rev-vdW-DF2 gives Ti in place of one Si atom 4.5 Å below the Si-terminated hexagonal MoSi2(10-11) surface a h_Ti above the clean-surface top atomic plane of -4.54 angstrom, a Ti offset from the lattice site of 0.08 angstrom, a closest titanium–molybdenum contact distance of 2.62 angstrom, a closest titanium–silicon contact distance of 2.62 angstrom, a Bader charge on Ti of 1.11 e and a maximum displacement of the host atoms of 0.09 angstrom. rev-vdW-DF2 predicts that the (111) face of rhodium with one titanium atom incorporated substitutionally in its first atomic layer has a h_Ti above the clean-surface top atomic plane of 0.00 angstrom, a Ti offset from the lattice site of 0.00 angstrom, a closest titanium–rhodium contact distance of 2.63 angstrom, a Bader charge on Ti of 1.34 e and a maximum displacement of the host atoms of 0.03 angstrom. rev-vdW-DF2 predicts that the Si-terminated NiSi2(111) slab with one Ti atom substituted for Si in its uppermost atomic plane (structural relaxation displaces titanium from the site) has a h_Ti above the clean-surface top atomic plane of -2.15 angstrom, a Ti offset from the lattice site of 2.15 angstrom, a closest titanium–silicon contact distance of 2.48 angstrom, a closest titanium–nickel contact distance of 2.70 angstrom, a Bader charge on Ti of 1.09 e and a maximum displacement of the host atoms of 0.27 angstrom. rev-vdW-DF2 gives substitutional Ti at a site 4.2 Å below the Ru(0001) surface a h_Ti above the clean-surface top atomic plane of -4.19 angstrom, a Ti offset from the lattice site of 0.00 angstrom, a closest titanium–ruthenium contact distance of 2.67 angstrom, a Bader charge on Ti of 1.27 e and a maximum displacement of the host atoms of 0.03 angstrom. rev-vdW-DF2 predicts that Ti_W in WSi2(112) (tetragonal, Si-terminated, site depth 5.1 Å) has a h_Ti above the clean-surface top atomic plane of -5.10 angstrom, a Ti offset from the lattice site of 0.01 angstrom, a closest titanium–silicon contact distance of 2.59 angstrom, a Bader charge on Ti of 1.09 e and a maximum displacement of the host atoms of 0.14 angstrom. rev-vdW-DF2 gives a single Ti-for-Cu substitution 1.0 Å under the terminating Al plane of θ-CuAl2(001) a h_Ti above the clean-surface top atomic plane of -0.77 angstrom, a Ti offset from the lattice site of 0.46 angstrom, a closest titanium–aluminum contact distance of 2.66 angstrom, a closest titanium–copper contact distance of 2.68 angstrom, a Bader charge on Ti of 0.69 e and a maximum displacement of the host atoms of 0.99 angstrom. rev-vdW-DF2 predicts that Si-terminated PtSi(011) with one Pt atom 1.0 Å below the surface replaced by Ti (indices refer to a cell with b < a < c) has a h_Ti above the clean-surface top atomic plane of -0.54 angstrom, a Ti offset from the lattice site of 0.44 angstrom, a closest titanium–silicon contact distance of 2.48 angstrom, a closest titanium–platinum contact distance of 2.81 angstrom, a Bader charge on Ti of 1.22 e and a maximum displacement of the host atoms of 0.21 angstrom.